First-principles data

| crystal | symmetry | case | theory | remark | result |
|---|---|---|---|---|---|
| orthorhombic CuGeO3 | Pmma | (001) surface | DFT (r2SCAN) | - | surface energy 0.19 J/m2 |
| In2TeO6 | P321 | - | r2SCAN+rVV10 | - | density 6.82 g/cc; formation energy with respect to competing phases -91 meV atom⁻¹; E_coh per atom 4.42 eV/atom |
| Al4Si33C36 | P1 | - | r2SCANh | - | average volume per atom 10.4 Å3/atom |
| Hg6InAs3Se12 | R3m | - | r2SCAN+rVV10 | - | average volume per atom 31.6 Å3/atom |
| Cu2NiSi(10-12) | P-3m1 | without spin polarization | DFT (r2SCAN) | - | work function Φ 4.49 eV |
| Bi2S3 | R-3m | - | DFT (r2SCAN) | - | magnetization M 0.00 μB per atom |
| CuCo5Te8 | F-43m | - | DFT (r2SCAN) | - | density 7.47 g/cc; formation energy with respect to competing phases 28 meV atom⁻¹; E_coh per atom 3.39 eV/atom; DOS at the Fermi level 0.25 per eV per atom |
| Y2ScPd3 | Cmcm | - | DFT (r2SCAN) | - | average volume per atom 21.0 Å3/atom |
| Mg3Ni2Sn | Fd-3m | (100) surface | DFT (r2SCAN) | on the second side of (100), next to Ni | r2SCAN H2* dissociation barrier 0.01 eV; r2SCAN final-state (FS) energy of H2 split into neighbouring adsorbates -0.71 eV |
| Zr3Tl2C2 | P-3m1 | - | DFT (r2SCAN) | - | average volume per atom 17.9 Å3/atom |
| Fe2PdCu(210) | P4mm | - | DFT (r2SCAN) | - | work function Φ 4.29 eV |
| SrTh3CN3(01-18) | R3m | - | DFT (r2SCAN) | on the first side of (01−18), next to C and Th | r2SCAN final-state (FS) energy of H2 split into neighbouring adsorbates -0.78 eV |